## Nb2WVS8 in Cmmm
r²SCAN results
mean atomic volume: 20 Å3/atom